Calculated properties

| crystal | space group | theory | volume [Å³ per atom] |
|---|---|---|---|
| BaTa2V2O11 | R-3m, no. 166 | DFT-r2SCAN | 15.7 |
| Cs4Pb3P4S15 | P1, no. 1 | DFT-r2SCAN | 31.0 |